{"formula": "SrTiNb2O8", "sg": "C2/m, no. 12", "case": "on the lattice of SrGeNb2O8", "xc": "DFT-HSE06", "computed band gap [eV]": 4.5}